DFT-PBEsol gives Be₃Pd₂Fe (space group P4/mmm) an E_form of -0.45 eV atom⁻¹.
DFT-r2SCAN gives CaNi2Si2 (space group I4/mmm) a net magnetization of 0.00 μB/atom.
DFT-r2SCAN predicts that Y5B (space group I4/m) has an E_form of 0.00 eV atom⁻¹.
DFT (LDA) gives ThPH (space group P6₃/mmc) a G-modulus of 79 GPa and a Young's modulus of 196 GPa.